DFT results

TiN(111) where the next N layer is entirely O, one in three of which bears H, reaction O-H* + ZnEt2 → O-ZnEt* + C2H6 (first ligand exchange), in-plane supercell area 0.93 nm²
functional: r2SCAN+rVV10
net Bader charge of the reacting H atom at the saddle point: 0.50 e
net Bader charge of the reacting Zn atom at the saddle point: 0.99 e
net Bader charge of the reacting C atom at the saddle point: -0.40 e

fully H-terminated diamond(111) (1 ML, one H per top-layer C), etch step (*C)3CH + CF3(g) → (*C)3C• + CHF3(g) (CF3• taking H), A_cell = 0.88 nm²
functional: r2SCAN+rVV10
remark: charges from the smooth valence density
net Bader charge on the H atom involved in the reaction at the transition state: 0.14 e